wurtzite gallium nitride [P63mc, #186], Mn_{Ga}–F_{i} pair, +1 charge state, spin-1, near-Cs symmetry by DFT-HSE06 (remark: may be spin-contaminated) => total spin population on the F atoms -0.01 electrons, total spin population on the Ga atoms 0.09 electrons, total spin population on the Mn atoms 2.76 electrons, total spin population on the N atoms -0.84 electrons
anatase titanium dioxide [I41/amd, #141], F_{O}–N_{O} pair, Q = +1, S = 1/2, point group ~Cs by r2SCAN on HSE06 geometries (remark: this charge is never the stable one) => total spin population on the F atoms 0.00 electrons, total spin population on the N atoms 0.83 electrons, total spin population on the O atoms 0.21 electrons, total spin population on the Ti atoms -0.04 electrons
hexagonal lanthanum oxide, F_{O}–Zr_{La} pair, defect charge +1, S = 1/2, O position (6 × La, d_avg = 2.73 Å), ~C1 point symmetry by DFT-HSE06 => total spin population on the F atoms 0.00 electrons, total spin population on the La atoms 0.26 electrons, total spin population on the O atoms 0.42 electrons, total spin population on the Zr atoms 0.32 electrons
HfO2 [Pca21], F on O's site next to Y on Hf's site, charge -1, spin 1/2, on the O site with 3 Hf at a mean 2.10 Å, about C1 symmetry by r2SCAN on HSE06 geometries (remark: this charge is never the stable one; the electron may be partly the host's own) => total spin population on the F atoms 0.01 electrons, total spin population on the Hf atoms 0.63 electrons, total spin population on the O atoms 0.36 electrons, total spin population on the Y atoms 0.00 electrons